r2SCAN predicts that BaBi2Al2O7 (space group #155) (-1% uniaxial strain along [0001]) has an average volume per atom of 17.6 Å³ per atom. TPSSh predicts that Sr2ZrPbO6 (space group Pmna) (remark: doubtful: it includes the strain energy of another functional's geometry) has a ΔE relative to the C2/m configuration of 2.816 meV/atom. HSE06 gives Ti4C3O (space group #65) a calculated VBM–CBM gap of 0.00 eV. SCAN+rVV10 gives KNa2P (space group #59) (remark: doubtful) a harmonic mean of the directional hole effective masses of 0.465 m_0.